Relaxed structures from a DFT study of interstitial F at the Ga core of the 90° Shockley partial in GaAs (F-43m)

They can include metastable forms and reference structures, such as a clean host or a free molecule. Learned potentials proposed many of the starting structures, and made any amorphous part.

The defect in the dipole's cell (As288FGa288, charge -3), relaxed in r2SCAN:
577
Lattice="19.6274 -19.6999 0.0151 21.968 19.6999 -0.0305 0 0 16.0337" pbc="T T T"
As 20.426 -16.831 0.034
Ga 22.707 -15.997 0.03
As 15.67 -13.547 0.023
As 22.615 -13.54 0.02
Ga 17.984 -12.723 0.025
Ga 24.892 -12.675 0.01
As 10.976 -10.271 0.024
As 17.961 -10.259 0.017
As 24.867 -10.237 0.005
Ga 13.304 -9.432 0.007
Ga 20.279 -9.44 0.014
As 20.317 -6.982 0.012
As 27.184 -6.997 -0.003
Ga 15.696 -6.159 0.008
Ga 22.635 -6.152 0.007
Ga 29.489 -6.21 0.003
Ga 8.585 -6.135 0.024
As 8.49 -3.676 0.031
As 15.837 -3.697 0.003
As 22.756 -3.699 0.008
Ga 31.806 -3.03 0.047
Ga 3.809 -2.873 0.029
Ga 18.202 -2.874 0.007
Ga 25.081 -2.864 -0.002
As 18.558 -0.429 0.006
As 38.213 -0.438 0.01
Ga 35.864 0.326 0.035
Ga 20.883 0.417 0.004
As 35.433 2.798 0.007
As 7.6 2.879 -0.004
As 21.157 2.869 0
Ga 30.58 3.569 0.006
Ga 23.501 3.693 0.001
Ga 37.73 3.684 0.007
Ga 16.686 3.779 -0.008
As 30.599 6.075 -0.006
As 16.724 6.202 -0.007
As 23.594 6.153 -0.001
Ga 32.935 6.926 -0.001
Ga 19.022 7.005 -0.007
Ga 25.93 6.96 0.003
As 19.026 9.446 -0.007
As 25.95 9.425 -0.001
Ga 14.433 10.207 -0.007
Ga 28.276 10.242 0.003
Ga 21.327 10.265 -0.007
As 14.408 12.631 0.005
As 21.283 12.714 -0.008
As 28.241 12.71 -0.004
Ga 16.677 13.502 -0.017
Ga 23.584 13.537 -0.006
As 23.479 15.99 -0.007
Ga 18.843 16.804 -0.012
As 3.474 -0.419 0.109
Ga 1.139 0.411 0.061
Ga 7.796 0.392 0.065
Ga 14.492 0.673 0.11
As 32.23 -0.663 0.282
F 12.693 0.306 0.512
Ga 11.101 0.603 1.607
As 12.224 -3.572 1.872
As 34.616 -0.521 1.936
As 10.928 3.008 1.93
As 16.973 -16.833 2.034
Ga 19.266 -15.997 2.037
As 19.162 -13.54 2.026
As 26.037 -13.499 2.001
Ga 14.457 -12.764 2.027
Ga 21.463 -12.717 2.023
As 14.459 -10.273 2.018
As 21.434 -10.261 2.016
As 28.301 -10.245 1.989
Ga 30.612 -9.483 1.997
Ga 9.815 -9.409 2.031
Ga 16.791 -9.446 2.024
Ga 23.735 -9.425 2.014
As 30.602 -7.066 1.999
As 16.834 -6.974 2.027
As 23.767 -6.977 2.009
As 9.821 -6.91 2.023
Ga 32.898 -6.288 2.035
Ga 19.172 -6.161 2.018
Ga 26.075 -6.153 2.001
Ga 12.166 -6.066 1.955
As 32.89 -3.884 2.049
As 5.022 -3.679 2.041
As 19.303 -3.7 2.025
As 26.175 -3.706 2.001
Ga 21.647 -2.863 2.014
Ga 28.495 -2.898 2.001
Ga 35.107 -2.905 1.996
Ga 14.67 -2.841 1.976
As 21.954 -0.415 2.024
As 28.729 -0.446 1.97
Ga 24.312 0.415 2.003
Ga 39.295 0.408 2.011
As 31.711 2.75 2.036
As 4.228 2.872 2.022
As 17.731 2.871 2.002
As 24.644 2.864 2.003
Ga 34.157 3.529 2.008
Ga 27.035 3.642 2.005
Ga 20.043 3.703 2.007
Ga 6.474 3.764 1.981
Ga 13.223 3.787 1.995
As 34.099 6.049 1.999
As 27.093 6.123 2.003
As 13.262 6.213 1.991
As 20.136 6.158 2.001
Ga 29.446 6.917 2.014
Ga 8.69 7.03 1.954
Ga 15.571 6.981 2
Ga 22.452 6.981 2.003
As 15.577 9.412 2
As 22.476 9.439 2
As 29.463 9.414 2.004
Ga 17.867 10.249 1.997
Ga 24.793 10.262 2.002
As 17.825 12.692 1.993
As 24.761 12.724 2.002
Ga 20.112 13.523 1.995
Ga 27.077 13.557 2.006
As 20.007 15.97 1.991
Ga 22.282 16.809 1.994
As 21.987 19.266 2.01
Ga 7.333 -2.799 2.077
As 15.264 -0.428 2.099
Ga 31.076 0.341 2.116
Ga 4.639 0.424 2.107
Ga 17.558 0.412 2.053
As 7.018 -0.342 2.243
As 11.741 -0.397 3.755
Ga 11.154 -2.803 3.943
Ga 35.829 0.348 3.9
As 20.43 -16.83 4.041
Ga 22.715 -15.994 4.043
As 15.672 -13.554 4.028
As 22.612 -13.543 4.028
Ga 17.986 -12.728 4.028
Ga 24.899 -12.71 4.021
As 10.977 -10.277 4.03
As 17.965 -10.265 4.023
As 24.864 -10.266 4.014
Ga 27.159 -9.452 4
Ga 13.295 -9.404 4.014
Ga 20.282 -9.444 4.02
As 20.324 -6.987 4.016
As 27.163 -7.024 4.004
As 13.314 -6.907 3.995
Ga 29.468 -6.265 3.999
Ga 22.64 -6.151 4.013
Ga 15.67 -6.122 4.026
Ga 8.665 -6.024 4.036
As 29.486 -3.857 4.002
As 22.766 -3.7 4.011
As 36.227 -3.747 4.008
As 15.767 -3.649 4.034
As 8.68 -3.511 4.046
Ga 31.759 -3.055 4.038
Ga 3.78 -2.884 4.035
Ga 18.158 -2.861 4.023
Ga 25.09 -2.867 4.01
As 25.389 -0.423 4.015
As 38.2 -0.436 4.002
Ga 1.119 0.413 4.034
Ga 14.051 0.434 4.032
Ga 20.864 0.419 4.045
As 28.161 2.8 4.029
As 35.426 2.813 4.006
As 14.295 2.884 3.981
As 21.161 2.87 4.011
As 7.559 3.004 4.013
Ga 16.604 3.691 4.002
Ga 23.506 3.696 4.007
Ga 37.732 3.679 3.999
Ga 9.824 3.847 3.979
As 16.685 6.14 4.002
As 30.6 6.069 4.036
As 23.603 6.16 4.004
As 9.836 6.263 3.957
Ga 32.938 6.919 4.005
Ga 12.138 7.024 3.998
Ga 18.989 6.97 4.003
Ga 25.94 6.976 4.002
As 12.132 9.445 3.996
As 19.009 9.42 4
As 25.972 9.449 4.002
Ga 14.441 10.211 4.009
Ga 21.312 10.249 4.003
Ga 28.304 10.283 4.003
As 14.42 12.63 4.017
As 21.27 12.702 4.001
As 28.302 12.772 4.003
Ga 16.682 13.513 4
Ga 23.57 13.526 4.003
As 23.457 15.979 4.002
Ga 18.854 16.811 3.996
As 3.439 -0.428 4.05
As 18.525 -0.417 4.101
Ga 27.753 0.331 4.062
Ga 30.581 3.563 4.057
As 31.446 -0.669 4.271
Ga 8.07 0.62 4.329
Ga 10.291 0.613 5.414
As 29.013 -0.527 5.948
As 10.934 2.94 5.93
As 16.956 -16.833 6.044
Ga 19.256 -16.005 6.044
As 19.156 -13.545 6.036
As 26.037 -13.497 6.038
Ga 14.493 -12.724 6.029
Ga 21.458 -12.722 6.034
As 21.429 -10.266 6.026
As 14.475 -10.247 6.016
As 28.304 -10.243 6.005
Ga 30.61 -9.463 6.015
Ga 9.815 -9.413 6.034
Ga 16.803 -9.435 6.023
Ga 23.73 -9.431 6.016
As 16.845 -6.972 6.015
As 23.762 -6.984 6.017
As 30.602 -7.043 6.014
As 9.821 -6.915 6.038
Ga 32.903 -6.271 6.03
Ga 19.181 -6.161 6.018
Ga 26.07 -6.165 6.01
Ga 12.165 -6.071 6.022
As 32.87 -3.858 6.04
As 4.999 -3.708 6.028
As 19.311 -3.706 6.014
As 26.164 -3.726 6.013
As 12.219 -3.579 6.028
Ga 21.653 -2.87 6.014
Ga 28.462 -2.887 5.987
Ga 35.078 -2.903 6.004
Ga 7.297 -2.817 6.036
As 21.976 -0.424 6.026
As 34.868 -0.446 5.972
Ga 24.303 0.417 6.015
Ga 39.288 0.41 6.016
As 4.224 2.877 6.035
As 17.7 2.861 6.014
As 24.634 2.868 6.013
Ga 34.227 3.645 6.022
Ga 13.223 3.735 5.991
Ga 20.025 3.687 6.009
Ga 27.009 3.675 6.01
Ga 6.481 3.765 6.042
As 20.126 6.147 6.008
As 27.083 6.146 6.011
As 34.147 6.125 6.011
As 13.257 6.176 5.991
Ga 29.432 6.947 6.019
Ga 8.697 7.028 5.98
Ga 15.561 6.967 6.007
Ga 22.446 6.97 6.007
As 15.578 9.401 6.009
As 22.471 9.429 6.006
As 29.457 9.433 6.012
Ga 17.868 10.242 6.004
Ga 24.789 10.248 6.006
As 17.83 12.685 6.001
As 24.751 12.708 6.004
Ga 20.114 13.529 6.006
Ga 27.065 13.536 6.003
As 20.013 15.979 6.004
Ga 22.289 16.819 6.01
As 22.012 19.28 6.025
Ga 14.628 -2.788 6.059
As 6.749 -0.404 6.119
Ga 4.469 0.414 6.079
Ga 17.312 0.419 6.076
Ga 32.522 0.366 6.138
As 31.897 2.784 6.051
As 14.908 -0.333 6.184
As 10.182 -0.389 7.694
Ga 10.804 -2.782 7.934
Ga 27.788 0.341 7.896
Ga 22.709 -15.996 8.049
As 15.669 -13.547 8.04
As 22.615 -13.54 8.038
Ga 17.984 -12.723 8.04
Ga 24.893 -12.675 8.029
As 10.976 -10.271 8.042
As 17.961 -10.26 8.032
As 24.868 -10.237 8.023
Ga 13.304 -9.432 8.025
Ga 20.279 -9.441 8.03
Ga 27.169 -9.428 8.009
As 13.347 -6.952 8.004
As 20.318 -6.985 8.026
As 27.184 -6.995 8.015
Ga 22.636 -6.155 8.022
Ga 29.49 -6.211 8.02
Ga 8.59 -6.127 8.043
Ga 15.694 -6.149 8.021
As 29.513 -3.786 8.003
As 36.217 -3.76 8.005
As 15.823 -3.689 8.012
As 22.758 -3.702 8.022
Ga 3.811 -2.872 8.049
Ga 18.187 -2.874 8.02
Ga 25.083 -2.866 8.013
As 18.53 -0.43 8.012
As 25.407 -0.426 7.999
As 38.21 -0.438 8.025
Ga 20.862 0.416 8.012
As 28.167 2.81 7.994
As 35.432 2.798 8.024
As 7.622 2.884 8.019
As 21.151 2.866 8.016
As 14.36 3 8.011
Ga 30.581 3.57 8.023
Ga 23.496 3.691 8.016
Ga 37.729 3.684 8.024
Ga 9.861 3.788 7.95
Ga 16.645 3.756 8.014
As 30.599 6.075 8.011
As 9.836 6.218 7.972
As 16.714 6.187 8.013
As 23.591 6.152 8.015
Ga 32.935 6.926 8.016
Ga 12.133 7.003 7.992
Ga 19.01 6.998 8.011
Ga 25.928 6.96 8.019
As 12.13 9.427 7.996
As 19.023 9.442 8.01
As 25.95 9.427 8.016
Ga 14.435 10.211 8.01
Ga 28.277 10.245 8.02
Ga 21.325 10.262 8.01
As 14.409 12.634 8.021
As 21.283 12.713 8.009
As 28.245 12.715 8.014
Ga 16.678 13.504 8
Ga 23.584 13.536 8.011
As 23.481 15.99 8.011
Ga 18.843 16.805 8.005
As 20.427 -16.83 8.052
As 8.498 -3.666 8.051
Ga 31.806 -3.03 8.064
As 3.476 -0.419 8.126
Ga 35.862 0.327 8.051
Ga 1.141 0.413 8.077
Ga 7.891 0.402 8.107
As 32.228 -0.663 8.298
Ga 13.87 0.621 8.281
Ga 11.639 0.62 9.356
As 12.234 -3.568 9.886
As 10.967 2.942 9.931
As 19.161 -13.539 10.043
As 26.041 -13.5 10.017
Ga 14.457 -12.763 10.045
Ga 21.462 -12.716 10.039
As 14.459 -10.273 10.037
As 21.433 -10.26 10.033
As 28.303 -10.246 10.008
Ga 30.612 -9.48 10.015
Ga 9.815 -9.405 10.048
Ga 16.791 -9.447 10.037
Ga 23.734 -9.424 10.03
As 30.602 -7.063 10.017
As 16.835 -6.977 10.036
As 23.767 -6.976 10.026
As 9.825 -6.905 10.041
Ga 19.172 -6.163 10.031
Ga 26.075 -6.152 10.019
Ga 12.17 -6.057 9.973
As 19.304 -3.704 10.032
As 26.176 -3.706 10.018
Ga 21.647 -2.865 10.026
Ga 28.496 -2.899 10.018
Ga 35.107 -2.904 10.013
Ga 14.676 -2.816 9.995
As 34.616 -0.521 9.953
As 15.211 -0.405 10.048
As 21.965 -0.418 10.018
As 28.731 -0.446 9.988
Ga 17.503 0.411 10.037
Ga 24.318 0.414 10.01
Ga 39.292 0.409 10.026
As 4.233 2.872 10.038
As 17.724 2.866 10.015
As 24.646 2.864 10.017
Ga 34.157 3.529 10.025
Ga 27.036 3.643 10.02
Ga 20.034 3.699 10.021
Ga 6.481 3.761 9.996
Ga 13.209 3.835 9.981
As 34.099 6.049 10.016
As 27.094 6.124 10.019
As 13.271 6.248 10.014
As 20.134 6.155 10.016
Ga 29.447 6.918 10.03
Ga 8.696 7.029 9.971
Ga 15.579 6.994 10.015
Ga 22.449 6.98 10.019
As 15.583 9.422 10.017
As 22.476 9.439 10.017
As 29.464 9.416 10.021
Ga 17.871 10.256 10.014
Ga 24.793 10.263 10.019
As 17.827 12.697 10.01
As 24.762 12.725 10.018
Ga 20.114 13.526 10.012
Ga 27.079 13.56 10.023
As 20.007 15.972 10.007
Ga 22.282 16.809 10.01
As 21.982 19.267 10.023
As 16.972 -16.832 10.05
Ga 19.265 -15.996 10.052
Ga 32.898 -6.286 10.052
As 32.89 -3.883 10.067
As 5.027 -3.677 10.059
Ga 7.341 -2.795 10.099
Ga 31.078 0.341 10.135
Ga 4.652 0.425 10.115
As 31.712 2.75 10.053
As 7.033 -0.34 10.252
As 11.754 -0.349 11.698
Ga 11.185 -2.747 11.946
Ga 35.829 0.348 11.918
As 15.672 -13.553 12.045
As 22.611 -13.542 12.043
Ga 17.986 -12.727 12.045
Ga 24.898 -12.71 12.033
As 10.977 -10.276 12.046
As 17.965 -10.265 12.039
As 24.864 -10.265 12.031
Ga 27.159 -9.451 12.016
Ga 13.294 -9.4 12.032
Ga 20.281 -9.443 12.036
As 20.323 -6.986 12.032
As 27.163 -7.023 12.022
As 13.315 -6.903 12.012
Ga 29.467 -6.265 12.017
Ga 15.674 -6.131 12.036
Ga 22.639 -6.15 12.029
As 29.485 -3.857 12.02
As 15.779 -3.664 12.035
As 22.764 -3.698 12.026
As 36.227 -3.747 12.025
Ga 3.779 -2.884 12.049
Ga 18.166 -2.868 12.034
Ga 25.088 -2.865 12.026
As 25.387 -0.422 12.029
As 38.2 -0.435 12.019
Ga 1.115 0.413 12.044
Ga 14.063 0.416 12.02
Ga 20.889 0.419 12.036
As 28.16 2.8 12.044
As 35.426 2.813 12.023
As 14.297 2.879 11.964
As 21.167 2.871 12.02
As 7.569 3.001 12.024
Ga 16.599 3.69 12.011
Ga 23.509 3.698 12.02
Ga 37.731 3.679 12.016
Ga 9.848 3.816 11.955
As 16.689 6.139 12.016
As 9.843 6.243 11.966
As 23.606 6.161 12.019
Ga 32.938 6.92 12.022
Ga 12.135 7.031 12.014
Ga 18.991 6.97 12.019
Ga 25.943 6.978 12.017
As 19.011 9.421 12.016
As 12.13 9.45 12.017
As 25.974 9.451 12.018
Ga 14.441 10.213 12.025
Ga 21.313 10.25 12.02
Ga 28.307 10.287 12.019
As 14.42 12.632 12.034
As 21.27 12.702 12.018
As 28.307 12.776 12.019
Ga 16.682 13.515 12.017
Ga 23.57 13.526 12.019
As 23.456 15.979 12.018
Ga 18.854 16.812 12.012
As 20.428 -16.829 12.056
Ga 22.713 -15.993 12.054
Ga 8.671 -6.011 12.052
As 8.699 -3.498 12.062
Ga 31.759 -3.054 12.056
As 3.432 -0.429 12.051
As 18.565 -0.427 12.05
Ga 27.751 0.331 12.077
Ga 30.581 3.564 12.074
As 30.6 6.07 12.052
As 31.444 -0.669 12.29
Ga 8.065 0.615 12.334
Ga 10.299 0.627 13.388
As 10.934 2.94 13.943
Ga 14.493 -12.724 14.047
Ga 21.458 -12.721 14.049
As 21.428 -10.265 14.043
As 14.476 -10.247 14.032
As 28.305 -10.249 14.018
Ga 30.609 -9.463 14.035
Ga 9.817 -9.409 14.049
Ga 16.805 -9.437 14.041
Ga 23.729 -9.43 14.032
As 16.846 -6.974 14.031
As 23.76 -6.982 14.034
As 30.601 -7.044 14.033
Ga 32.903 -6.271 14.048
Ga 19.181 -6.161 14.036
Ga 26.069 -6.164 14.028
Ga 12.166 -6.055 14.038
As 4.996 -3.712 14.043
As 19.314 -3.705 14.029
As 26.162 -3.724 14.031
As 12.221 -3.555 14.042
Ga 21.656 -2.867 14.031
Ga 28.46 -2.886 14.004
Ga 35.079 -2.903 14.021
Ga 7.295 -2.825 14.042
As 29.008 -0.525 13.966
As 21.976 -0.421 14.037
As 34.868 -0.447 13.989
Ga 17.451 0.414 14.037
Ga 24.303 0.418 14.031
Ga 39.289 0.409 14.032
As 4.22 2.878 14.046
As 17.719 2.868 14.019
As 24.635 2.87 14.029
Ga 34.226 3.645 14.039
Ga 13.221 3.728 13.956
Ga 20.041 3.694 14.022
Ga 27.01 3.676 14.026
Ga 6.477 3.766 14.045
As 27.085 6.147 14.027
As 34.147 6.125 14.028
As 13.258 6.171 14.005
As 20.134 6.152 14.022
Ga 29.433 6.948 14.035
Ga 8.697 7.02 13.981
Ga 15.563 6.967 14.016
Ga 22.452 6.973 14.023
As 15.577 9.4 14.025
As 22.473 9.431 14.022
As 29.459 9.435 14.029
Ga 17.868 10.242 14.019
Ga 24.79 10.249 14.023
As 17.83 12.685 14.017
As 24.751 12.707 14.02
Ga 20.114 13.529 14.022
Ga 27.064 13.533 14.017
As 20.013 15.979 14.02
Ga 22.289 16.819 14.025
As 22.013 19.28 14.039
As 16.956 -16.833 14.06
Ga 19.256 -16.004 14.06
As 19.155 -13.545 14.053
As 26.035 -13.497 14.051
As 9.824 -6.91 14.054
As 32.87 -3.859 14.057
Ga 14.653 -2.835 14.07
As 6.713 -0.415 14.1
As 15.097 -0.394 14.069
Ga 4.444 0.415 14.082
As 31.896 2.784 14.068
Ga 32.522 0.366 14.155
As 10.072 -0.41 15.697
Ga 27.781 0.342 15.914
Ga 9.832 3.792 15.939
Ga 27.169 -9.43 16.022
As 13.345 -6.95 16.018
As 29.512 -3.785 16.02
As 36.217 -3.761 16.022
Ga 10.795 -2.786 15.958
As 25.398 -0.424 16.021
As 28.165 2.81 16.011
As 14.379 3.059 16.01
As 9.827 6.219 15.984
Ga 12.13 6.99 16.005
As 12.129 9.417 16.013
